Calculated properties

low-density amorphous InGaZnO$_4$ (5.53 g/cm³), O atom (bonded to 2 Ga and 1 Zn at 1.84 to 2.01 Å), quenched structure 5, no defects
functional: r2SCAN meta-GGA
remark: such values missed their lab check; a learned potential made the glass
quadrupole coupling C_Q of ¹⁷O: 4.54 MHz
field-gradient asymmetry η: 0.25